First-principles data

formula & symmetry & system & theory & remark & result \\
\hline
Nb₃Mo₃Al₂ & Pmm2, No. 25 & - & DFT-PBEsol & - & density of states N(E) averaged over approximately EF ± 0.2 eV 0.924 states/eV per atom; G_Hill 94.17 GPa; Hill-averaged Young's modulus 244.8 GPa; Poisson's ratio (Hill) 0.300; polycrystalline longitudinal sound velocity 6.377 km/s; transverse wave speed cT in a polycrystalline solid 3.409 km/s \\
Ti₂Pd₂NiCuZn₂ & P4̄m2, No. 115 & - & vdW-DF3-opt1 & - & density of states N(E) averaged over approximately EF ± 0.2 eV 0.779 states/eV per atom \\
ScTi₃N₄ & Pm3̄m, No. 221 & constrained to the ScHf₃N₄ lattice & DFT (LDA) & - & density of states N(E) averaged over approximately EF ± 0.2 eV 0.494 states/eV per atom \\
Zr3Rh2AuAl3 & P-62m & - & DFT (r2SCAN) & doubtful: the average over energy may be far from the value at the Fermi level itself, and can even change the other way & density of states N(E) averaged over approximately EF ± 0.2 eV 0.330 states/eV per atom \\
CuGePS & R3m, No. 160 & +2.25% [11̄00]/[112̄0] shear strain & DFT-PBEsol & - & density of states N(E) averaged over approximately EF ± 0.2 eV 0.088 states/eV per atom; total energy per atom referenced to zero strain 1.035 meV/atom; shearing stress 0.820 GPa \\
Hf₂ZrInC & P4/mmm, No. 123 & constrained to the Hf₂TiInC lattice & SCAN & - & density of states N(E) averaged over approximately EF ± 0.2 eV 0.478 states/eV per atom \\
Hf₂TiZrN₄ & P2/m, No. 10 & - & r2SCAN+SOC & - & density of states N(E) averaged over approximately EF ± 0.2 eV 0.358 states/eV per atom \\
InAl₂PAs₂ & Immm, No. 71 & - & DFT-PBEsol & - & density of states N(E) averaged over approximately EF ± 0.2 eV 0.372 states/eV per atom \\
MgGa3 & Pm-3m & - & DFT (r2SCAN) & - & density of states N(E) averaged over approximately EF ± 0.2 eV 0.324 states/eV per atom; average vF 13.29 10⁵ m/s; G_Hill 14.18 GPa; Hill-averaged Young's modulus 39.43 GPa; C11 81.48 GPa; C12 49.33 GPa \\
GaAl₂Ge & R3m, No. 160 & - & hybrid DFT (HSE06) & - & density of states N(E) averaged over approximately EF ± 0.2 eV 0.228 states/eV per atom; average vF 11.83 10⁵ m/s \\
CuSn & P2₁/m, No. 11 & - & r2SCAN+rVV10 & - & density of states N(E) averaged over approximately EF ± 0.2 eV 0.316 states/eV per atom; average vF 11.06 10⁵ m/s \\
Fe2PtPd & P4/mmm & +1.6% biaxial strain in the (001) plane & hybrid DFT (HSE06) & - & density of states N(E) averaged over approximately EF ± 0.2 eV 0.376 states/eV per atom; spin polarization near the Fermi level -57.22 %; largest on-site spin moment 3.536 μ_B; total energy per atom referenced to zero strain 1.240 meV/atom; half-trace of the in-plane stress tensor (compression negative) 1.022 GPa \\